First-principles data

r²SCAN ΔSCF predicts that an O atom (of a hydroxyl; neighbours Zn at 1.92 Å (which has 5 O), In at 2.26 Å (5 O); H at 0.974 Å; 0.97 Å from the defect) at interstitial H (charge -1; as a hydroxyl; nearest metals Zn at 2.5 Å, In at 2.8 Å, In at 2.8 Å, Ga at 3.0 Å and Ga at 3.1 Å) in amorphous In-Ga-Zn oxide (In:Ga:Zn = 4:1:1) (remark: a learned potential made the glass; it may ionize in a larger cell; metals trap two of the electrons, and in HSE06 such forms are almost never as stable as charge +1; without the cell's charged background, about 0.2 eV higher per unit of positive charge) has an O 1s core-level binding energy shift relative to the O average in the defect-free film of 0.50 eV.
r²SCAN ΔSCF predicts that Be on Hf's site in monoclinic HfO2 (space group P21/c) (charge -2, atom: O with 1 Be at 1.53 Å and 2 Hf at 2.05 to 2.11 Å, 1.5 Å from the defect) (remark: such values missed their lab check) has an O 1s binding energy shift with respect to the corresponding site in the pristine bulk of -0.25 eV, a ΔEB(O 1s) relative to the perfect-crystal O site average of -0.50 eV, an O 1s initial-state CLS vs. the equivalent site in defect-free bulk of -0.57 eV and a final-state term of the O 1s CLS (referenced to the equivalent site in the defect-free bulk) of 0.32 eV.
r²SCAN ΔSCF on r²SCAN+rVV10 geometries predicts that an O atom (bonded to H and C, and to Al of the surface) of intact adsorbed BuOH on amorphous Al2O3 surface with OH at an areal density of 7.2 nm⁻² (surface concentration Γ = 0.90 nm⁻²) (remark: not checked against measurements; one small patch, and a learned potential made the glass; the surface is metastable, as it has a lower form) has a core-level O 1s binding-energy shift (relative to O bonded to H and C in gaseous BuOH) of 0.85 eV, an initial-state part of the O 1s shift (relative to O bonded to H and C in gaseous BuOH) of 2.09 eV and a final-state (screening) part of the O 1s shift (relative to O bonded to H and C in gaseous BuOH) of -1.24 eV.
LAK ΔSCF on r²SCAN geometries predicts that an O atom (of a hydroxyl; neighbours Zn at 2.01 Å (which has 5 O), In at 2.25 Å (4 O); H at 0.981 Å; 0.98 Å from the defect) at interstitial H (charge -1; as a hydroxyl; nearest metals Zn at 2.4 Å, Zn at 2.4 Å, Zn at 2.6 Å, In at 2.9 Å and In at 3.0 Å) in amorphous multicomponent oxide with In, Ga and Zn cations in a mole ratio of 2:1:2 (remark: a learned potential made the glass; it may ionize in a larger cell; metals trap two of the electrons, and in HSE06 such forms are almost never as stable as charge +1; includes a lasting rearrangement of the glass; without the cell's charged background, about 0.2 eV higher per unit of positive charge) has an O 1s core-level binding energy shift relative to the O average in the defect-free film of 0.09 eV.
PBEsol ΔSCF on r²SCAN geometries predicts that P_O in zincite (zinc(II) oxide) (charge -1, atom: O with 4 Zn at 1.95 to 2.00 Å, 3.4 Å from the defect) (remark: such values missed their lab check) has a ΔEB(O 1s) relative to the perfect crystal of -0.54 eV.
HSE06 ΔSCF on r²SCAN geometries gives an O atom (neighbours Zn at 1.83 Å (which has 3 O), Ga at 1.85 Å (4 O), Zn at 1.95 Å (5 O); 3.48 Å from the defect) at an O vacancy (charge +2; the missing O was bonded to 1 Ga and 2 Zn; nearest metals Zn at 2.4 Å, Zn at 2.5 Å, Ga at 3.0 Å, Zn at 3.6 Å and Zn at 3.6 Å) in amorphous In-Ga-Zn oxide (In:Ga:Zn = 1:1:2) (remark: not checked against measurements; a learned potential made the glass; without the cell's charged background, about 0.2 eV higher per unit of positive charge) an O 1s core-level binding energy shift relative to the O average in the defect-free film of -0.10 eV.
PBEsol ΔSCF on r²SCAN geometries gives an O atom (bonded to 3 Hf at 1.99 to 2.12 Å; 3.0 Å from the defect's centre; 4.3 Å into the monoclinic HfO2(001) from the electrode's outer plane) at Al on Hf's site (2.8 Å into the monoclinic HfO2(001) from the electrode's outer plane) in a stack of Ti3AlC(001)/monoclinic HfO2(001)/Ti3AlC(001) (remark: atoms' shifts narrowly missed their lab check; one small model of the interface; the stack's own moments are left out) a defect-induced shift in the O 1s binding energy of the same atom of -0.62 eV, an initial-state component of the O 1s CLS vs. the same atom in the defect-free cell of -0.68 eV and a final-state term of ΔEB(O 1s) relative to the same atom in the defect-free model of 0.06 eV.
LAK ΔSCF on r²SCAN geometries gives an O atom (neighbours Zn at 1.97 Å (which has 4 O), Zn at 1.98 Å (4 O), In at 2.22 Å (6 O), In at 2.35 Å (5 O); 2.48 Å from the defect) at an O vacancy holding one H (charge +1; as H on metal; the missing O was bonded to 2 In and 1 Zn; nearest metals Zn at 2.1 Å, In at 2.1 Å, In at 2.1 Å, Ga at 3.0 Å and Zn at 3.5 Å) in amorphous InGaZnO4 (cooled at 3 K/ps) (remark: not checked against measurements; a learned potential made the glass; without the cell's charged background, about 0.2 eV higher per unit of positive charge) an O 1s core-level binding energy shift relative to the O average in the defect-free film of 0.00 eV.
PBEsol ΔSCF on r²SCAN+rVV10 geometries gives an O atom (bonded to 2 Si of the surface) of reacted RuO4 (split into O2Ru (on Si) and 2 × O (on Si)) on Si(100)-(2×1) with every dimer capped by one OH and one H, the OH groups aligned on one side of the row (surface concentration Γ = 0.85 nm⁻²) (remark: not checked against measurements; other products may be lower) an O 1s core-level shift with respect to Ru-bound O in gaseous RuO4 of -3.78 eV.
r²SCAN ΔSCF on HSE06 geometries gives an O atom (bonded to 2 Si at 1.62 to 1.63 Å with an angle of 145°; 3.5 Å from the defect's centre; 3.8 Å into the amorphous SiO2 from the interface at the Si face (0001) of 4H-SiC) at a Si dangling bond (backed by three O) (charge -1; 4.7 Å into the amorphous SiO2 from the interface at the Si face (0001) of 4H-SiC) in a stack of SiO2 on polar 4H-SiC surfaces (remark: atoms' shifts narrowly missed their lab check; one small model of the interface) a ΔBE(O 1s) vs. the interior mean of defect-free amorphous SiO2 of -1.10 eV.
r²SCAN ΔSCF predicts that the Y_Zr-H_i complex in ordered Hf0.5Zr0.5O2 (space group #7) (polar orthorhombic phase, Hf and Zr in alternate (001) planes, charge 0, atom: O with 1 H at 0.98 Å, 2 Hf at 2.14 to 2.22 Å and 1 Y at 2.41 Å, 1.0 Å from the defect) (remark: such values missed their lab check) has an O 1s binding energy shift with respect to the corresponding site in the pristine bulk of 2.37 eV, a ΔEB(O 1s) relative to the perfect-crystal O site average of 2.15 eV, an O 1s initial-state CLS vs. the equivalent site in defect-free bulk of 1.58 eV and a final-state term of the O 1s CLS (referenced to the equivalent site in the defect-free bulk) of 0.79 eV.
LAK ΔSCF on r²SCAN geometries gives an O atom (neighbours Zn at 1.90 Å (which has 4 O), Zn at 1.91 Å (4 O), Zn at 1.93 Å (4 O); 2.64 Å from the defect) at interstitial H (charge -1; as H on metal; nearest metals Zn at 1.6 Å, Zn at 1.7 Å, Zn at 2.2 Å, Zn at 2.8 Å and Zn at 3.2 Å) in amorphous Ga-Zn-O with Ga:Zn = 1:5 (remark: not checked against measurements; a learned potential made the glass; usually not the lowest form at this charge; includes a lasting rearrangement of the glass; without the cell's charged background, about 0.2 eV higher per unit of positive charge) an O 1s core-level binding energy shift relative to the O average in the defect-free film of -0.90 eV.